Calculated properties

Task: estimate the transition-state theory on optB88-vdW//r2SCAN+rVV10 result for the reaction O-H* + HfI4 → O-HfI3* + HI at a full inhibitor layer of butylphosphonic acid (bound by BuPO3H2 + OH* → PC4H10O3* + H2O; 3.4 per nm²) on amorphous SiO2 with 4.1 OH per nm² (1.45 nm² cell, gas at 10 Pa) (remark: not checked against measurements; an unconfirmed saddle; one patch of a glass that a learned potential made; the slab has a lower form; with estimated vibrations).
Answer: log10 of the rate constant of the reaction from the adsorbed state in s⁻¹ (250 °C) -12.4